First-principles data

Calculations on tetragonal thallium indium sulfide TlInS₂ [I4/mcm, tetragonal] with r2SCAN+rVV10 yield a ΔHf of -0.22 eV atom⁻¹. Calculations on α-Fe2O3 [R-3c] with r2SCAN+U+rVV10 yield a ΔHf of -1.72 eV atom⁻¹. Measurements on Fe2O3 (R-3c) find a formation enthalpy of -825 kJ/mol (dehydrated at 400 C). With DFT-r2SCAN, we obtain for monoclinic ZrTeO₄ [P2/c, monoclinic] a ΔHf of -2.23 eV atom⁻¹. Calculations on tetragonal strontium lanthanum silver hydride SrLaAgH₆ [I4mm, tetragonal] with r2SCANh yield a ΔHf of -0.47 eV atom⁻¹. With r2SCAN+U+rVV10, we obtain for orthorhombic Cs₂V₂HCl₅ [Amm2, orthorhombic] a ΔHf of -1.69 eV atom⁻¹. Calculations on hexagonal Rb₂GeF₆ [P6₃mc, hexagonal] with DFT-PBE yield a ΔHf of -2.75 eV atom⁻¹. With r2SCAN+rVV10, we obtain for tetragonal cesium cadmium antimonide CsCdSb [P4/nmm, tetragonal] a ΔHf of -0.54 eV atom⁻¹. With r2SCAN+rVV10, we obtain for trigonal GeI [P-3m1, trigonal] a ΔHf of -0.16 eV atom⁻¹. Calculations on Ni2SbTe2 [P63/mmc] with DFT-r2SCAN yield a ΔHf of -0.27 eV atom⁻¹. With DFT-PBE, we obtain for monoclinic cesium iron oxide Cs₂FeO₄ [P2₁/m, monoclinic] a ΔHf of -1.48 eV atom⁻¹. With DFT-PBE, we obtain for orthorhombic GeTa₄Te₄ [Ibam, orthorhombic] a ΔHf of -0.36 eV atom⁻¹. With DFT-HSE06, we obtain for tetragonal barium titanium tungsten nitride BaTiWN₄ [I-4, tetragonal] a ΔHf of -1.01 eV atom⁻¹. Calculations on cubic Zr-Nb-Ru compound ZrNb₃Ru₄ [Im-3m, cubic] with DFT-PBE yield a ΔHf of -0.28 eV atom⁻¹. Calculations on Li3Ni4Al3O10 [P2/m] with r2SCAN+U yield a ΔHf of -2.31 eV atom⁻¹. Calculations on orthorhombic cobalt tungsten chloride Co₂WCl₇ [Pmc2₁, orthorhombic] with r2SCAN+U yield a ΔHf of -1.02 eV atom⁻¹. With DFT-r2SCAN, we obtain for Lu3BC [Pm-3m] a ΔHf of -0.02 eV atom⁻¹.